Task: estimate the DFT (LDA) result for Mg substituting for Ca (site 2 of 2) in two-layer pseudowollastonite (CaSiO3) in C2/c (1 in 6) (remark: doubtful: it includes the strain energy of another functional's geometry).
Answer: ΔE_sub 1.83 eV

Task: estimate the DFT (r2SCAN) result for Zn substituting for Ta (6-fold site) in TaN in P-62m (1 in 18).
Answer: ΔE_sub 3.90 eV

Task: estimate the DFT (r2SCAN) result for a NbPtAu(010) slab in Cmcm (14.9 Å thick layer).
Answer: average nearest-neighbor distance ⟨dNN⟩ 2.802 Å, film thickness (nucleus to nucleus) 13.23 Å and min. internuclear distance 2.775 Å

Q: What does vdW-DF-C09 give for a Sb atom occupying a Si lattice site (Sb_Si) in zinc metasilicate ilmenite (1 in every 8 substituted)?
A: The net spin magnetic moment per cell is 0.926 μB and the maximum site-projected spin moment is 0.251 μB.

Q: What does hybrid DFT (HSE06) give for an YScGe2(110) slab in Pmc2_1 (9.4 Å thick layer)?
A: The computed electronic band gap is 0.00 eV.

Q: What does DFT (r2SCAN) give for an As atom occupying a Sn lattice site (As_Sn) in UAu2Sn in R-3m (1 in every 8 substituted) (remark: doubtful: the cells may be in different spin or electronic states, so their differences needn't come from the stated change)?
A: The electronic DOS in a window of about ±0.4 eV centered on the Fermi energy is 0.596 states/eV per atom and the maximum site-projected spin moment is 2.544 μB.

Q: What does r2SCAN+rVV10 give for a Si7C(100) slab in I-42m (5.2 Å thick layer)?
A: The electron affinity (EA) is 4.28 eV.

Q: What does HISS give for Sc2Cr2CSi2 in C2/m?
A: The electronic DOS in a window of about ±0.2 eV centered on the Fermi energy is 0.186 states/eV per atom.

Q: What does HISS+SOC give for the (100) surface plane of barium trisulfide (BaS3) in Aea2 (10.3 Å thick layer) (remark: doubtful: it includes the strain energy of another functional's geometry)?
A: The surface energy σ is 0.27 J/m^2.

Q: What does DFT-PBEsol give for UPtAu4 in F-43m?
A: The net magnetization is 0.35 μB per atom.

Q: What does rVV10 give for the (11-20) surface of Sr2YSbO6 in R-3 (11.7 Å film)?
A: The computed smallest valence-to-conduction band gap at the same k-point is 2.478 eV.

Q: What does DFT-PBEsol give for Hg substituting for Cu in a sheet of CuC4N2H4Cl2 (1 in 4) (remark: doubtful: the cells may be in different spin or electronic states, so their differences needn't come from the stated change)?
A: The electron affinity (EA) is 4.96 eV.

Q: What does hybrid DFT (HSE06) give for a CoPt2(100) slab in I4/mmm (6.7 Å thick layer)?
A: The electronic DOS in a window of about ±0.2 eV centered on the Fermi energy is 0.326 states/eV per atom, the spin polarisation near the Fermi level is 3.85 % and the maximum site-projected spin moment is 2.432 μB.

Task: estimate the DFT (r2SCAN) result for the (100) surface plane of sodium iodate (NaIO3) in Pnma (9.6 Å thick layer).
Answer: surface energy σ 0.36 J/m^2

Task: estimate the r2SCAN+rVV10 result for a neutral Al vacancy in VCr2AlB4 in Pmmm (32-atom cell, from the pure elements).
Answer: energy of formation 3.50 eV

Q: What does DFT (r2SCAN) give for Ca3AuIn3Ge2 in P31m?
A: The electronic DOS in a window of about ±0.4 eV centered on the Fermi energy is 0.191 states/eV per atom.